At the r2SCAN level, ZrWN₂ (P6̄) (-2% biaxial strain in the (0001) plane) shows a lattice parameter a of 5.168 Å, a length of lattice vector c of 5.930 Å, a mass per unit volume of 11.01 g/cc, an average distance from each atom to its closest neighbor of 2.082 Å, a shortest W–neighbor distance in the first coordination shell of 1.984 Å and a d_max from W to its first coordination shell of 2.142 Å.
According to HSEsol, TiAu₄ (I4/m) has a computed Eg of 0.0 eV.
At the r2SCAN level, CdS (I4̄m2) (on the lattice of MnS) shows an average distance from each atom to its closest neighbor of 2.400 Å and a Cd-site bond length averaged over the 4 nearest neighbours of 2.400 Å.
At the vdW-DF2 level, A15 Nb₃Si (Pm3̄n) (+2.4% biaxial strain in the (111) plane, other dimensions held) shows a power reflection coefficient at 589 nm of 59.29 %, a 589 nm refractive index of 3.787, a 589 nm extinction coefficient of 3.780, a 193 nm refractive index of 1.638 and a 193 nm extinction coefficient of 3.082.